Calculated properties

compound, space group, system, functional, remark, lattice thermal conductivity in its best direction at 150 K by the Boltzmann equation in r2SCAN+U [W/(m K)], mean lattice thermal conductivity with one isotope of each element at 150 K by the Boltzmann equation in r2SCAN+U [W/(m K)], lattice thermal conductivity along a at 150 K by the Boltzmann equation in r2SCAN+U [W/(m K)], lattice thermal conductivity along b at 150 K by the Boltzmann equation in r2SCAN+U [W/(m K)], lattice thermal conductivity along c at 150 K by the Boltzmann equation in r2SCAN+U [W/(m K)]
copper(II) molybdate, P21/c, temperature: 150, r2SCAN+U, without scattering by spins, 3.04, 1.71, 3.00, 1.06, 1.11